First-principles data

Task: estimate the HSE06-D3(BJ)//r2SCAN+rVV10 result for the reaction Ru(chd)(CO)3 → Ru(chd)(CO)2* + CO (Ru(chd)(CO)3 = tricarbonyl(1,3-cyclohexadiene)ruthenium) at a full inhibitor layer of trimethoxy(propyl)silane (bound by Si(nPr)(OMe)3 + H* → SiC5H13O2* + CH4O; 2.8 per nm²), less one molecule per cell, on amorphous SiO2 with 4.1 OH per nm² (1.45 nm² cell) (remark: not checked against measurements; an unconfirmed saddle; one patch of a glass that a learned potential made; the slab has a lower form).
Answer: saddle-point energy relative to the isolated reactants 0.96 eV, Ea from the adsorbed state 1.72 eV and shift of the transition-state energy by the inhibitor, inhibited less uninhibited surface, each at its best site 0.17 eV

Q: What does r2SCAN+rVV10 give for a free-standing (100) slab of monoclinic (P21/c) Hf₀.₅Zr₀.₅O₂ with 6 cation layers (Hf and Zr in alternate planes, with 2 HCl taken up on each face per 27 Å² cell) (remark: not checked against measurements)?
A: The mean Cl–cation distance for Cl atoms bonded to 1 cation at the surface is 2.40 Å, the mean QTAIM charge of surface chlorine bonded to 1 cation is -0.63 e, the mean d(M–O_4c) at the surface is 2.18 Å, the mean net Bader charge of surface O coordinated to 4 metal atoms is -1.34 e, the ⟨M–OH⟩ bond length for surface OH shared by 2 metal centers is 2.15 Å and the mean net Bader charge of OH bridging 2 cations at the surface is -0.67 e.

Q: What does harmonic transition-state theory on optB88-vdW//rev-vdW-DF2 give for the reaction TiCpCl2* + AlH(CH3)2Cl* → Ti(CH3)CpCl2* + AlH(CH3)Cl* on Al-terminated γ-TiAl(110) (remark: the same calculation in rev-vdW-DF2 missed its lab check on barriers; the barrier may be far too high, as the path may not begin at the reactant's lowest pose; only an estimate, as no saddle converged; further bonds break past the saddle)?
A: The 300 °C reverse rate constant per site at unit coverages, log10(k/s⁻¹) is 4.8.

Q: What does rev-vdW-DF2 give for an ordered monolayer of the thiol C12H26S (R-SH → RS* + H*, R = dodecyl, H* on a surface anion) on bare rutile TiO2(110) (5.23 molecules per nm², 2 per cell) (remark: this kind of calculation missed its lab check; sensitive to the slab's thickness; such changes were mostly too negative; not every molecule is bonded to the surface; protons moved, so the layer isn't quite the equation's product)?
A: The ΔΦ (vacuum level shift, no band bending) is -0.90 eV.